Compound & Space group & System & Functional & Remark & Result \\
\hline
YGaAl2 & P4/mmm & neutral Ga vacancy, 32-atom cell, from the pure elements & r2SCAN & - & formation enthalpy 1.56 eV \\
Ta$_2$W$_3$ & P4/mmm, no. 123 & - & PBEsol & - & incompressibility 276 GPa \\
Ta$_4$Pt & I4/m, no. 87 & neutral Pt vacancy defect (VPt), 25-atom cell, Ta-rich & PET-OMAD-S (machine-learned potential) & - & formation enthalpy 2.64 eV \\
CoPdNi & P3m1, no. 156 & Au replacing Pd (AuPd) (site 1 of 4), 25% Au & BEEF-vdW & doubtful & net magnetic moment of the simulation cell (spin only) 10.45 μB \\